Simulation summary

In5ZnRh2 (P42/m, #84) by PET-OMAD-S (machine-learned potential) -> single-crystal elastic constant C44 52.67 GPa, ν (Hill average) 0.303, polycrystalline longitudinal elastic wave velocity vl 4.207 km/s, polycrystalline shear wave velocity 2.235 km/s, Debye temperature from elastic wave velocities 269.5 K
BiInO3 (Pnma), Ge substituting for Bi, 1 in 8 by DFT-PBEsol -> total magnetic moment per cell 1 μ_B, largest on-site spin moment 0.158 μ_B
SnTiHfS6 (Cm, #8) by PET-MAD-S 1.6+D3(BJ) (machine-learned potential) -> heat of formation -1.34 eV atom⁻¹
CoFeBaP2 (I-4m2, #119), V_Co×, 25-atom cell, from the pure elements by vdW-DF2 -> formation energy E_f 1.27 eV
Pd4P (I41/a, #88) by r²SCAN+rVV10 -> electronic density of states near the Fermi level (within about 0.2 eV) 0.387 states/eV per atom
Pt2Sn3 (P63/mmc), Lu substituting for Sn (10-fold site), 4.17% Lu by DFT-PBEsol -> electronic density of states near the Fermi level (within about 0.4 eV) 0.328 states/eV per atom
(010)-oriented Ta2Se3 surface (P21/m, #11), 10.1 Å film by DFT-r2SCAN -> EA 4.45 eV
Ga3CuPd4Y2 (C222, #21), Li_Pd (site 2 of 3), 1 in 12 by DFT-HSE06 -> electronic density of states near the Fermi level (within about 0.4 eV) 0.422 states/eV per atom
TiZrHf4N6 (P-1, #2), B_N (next to 6 Hf), 1 in 12 by DFT-PBEsol -> electronic density of states near the Fermi level (within about 0.4 eV) 0.323 states/eV per atom
(111)-oriented In2Mg6N surface (Fm-3m, #225), 10.2 Å film by r²SCAN+D3(BJ)-ATM+SOC -> electronic density of states near the Fermi level (within about 0.2 eV) 0.479 states/eV per atom
ZnNi2La2 (Immm, #71), V_La×, 30-atom cell, from the pure elements by SevenNet-0 (machine-learned potential) -> formation energy E_f 1.66 eV
Ta2ZrSi2 (P4/mbm, #127), W_Zr, 1 in 6 by DFT-HSE06 -> electronic density of states near the Fermi level (within about 0.4 eV) 0.328 states/eV per atom
TaWMo2 (P4/mmm), (110) surface, 9.0 Å film by r²SCAN+SOC (remark: doubtful: it includes the strain energy of another functional's geometry) -> surface energy 3.13 J/m²
Sn3Si2 (Imma, #74), V_Si× (site 2 of 2), 30-atom cell, Sn-rich by AM05 (remark: doubtful: it includes the strain energy of another functional's geometry) -> formation energy E_f 2.02 eV
AlZnAsSe (R3m, #160) by TASK -> average electron effective mass 0.19 m0
BiSb3S2Te4 (Pm, #6), ultrathin sheet, 1 layer by HSEsol -> calculated smallest direct gap 1.441 eV